Calculated properties

Calculations on ScSiTe₃ (space group R3̄, #148) with HSE06 yield a calculated E_g^dir of 1.83 eV.
With r2SCAN+rVV10, we obtain for Ni4Sb5Te9 (space group C2/m) (no spin) a ρ of 7.27 g cm⁻³, a cohesive energy of 3.24 eV per atom and a N(E_F) of 0.504 per eV per atom.
With r²SCAN, we obtain for SrFe₅P₃ (space group Cmcm, #63) a heat of formation of -0.49 eV per atom.
With r2SCAN+U, we obtain for Sr₂YMn₂FeO₉ (space group P3, #143) a modulus of rigidity of 100 GPa and a Young's modulus of 253 GPa.
With r²SCAN, we obtain for the (100) surface of CoPd5SiB (space group Pmc21) a surface energy per unit area of 1.69 J/m2.
With r²SCAN, we obtain for Sr₃Tc₄O₁₂ (space group R3̄m, #166) a volume of 12.5 Å³/atom.
Calculations on InTaF8 (space group P-1) with r2SCAN+rVV10 yield a heat of formation of -3.21 eV per atom.
Calculations on CoNi₂Ge₂ (space group C2/m, #12) with r²SCAN yield a net magnetization of 0.00 Bohr magnetons per atom.